GaZnAu6Ba2 [R-3m, #166], (11-20) surface plane, t_film = 10.3 Å | N12 (remark: doubtful) | N(E) within ~0.2 eV of EF: 0.417 states/eV per atom
Rh2CaGeP [I4mm, #107], (100) surface plane, t_film = 4.0 Å | PBEsol | N(E) within ~0.2 eV of EF: 0.566 states/eV per atom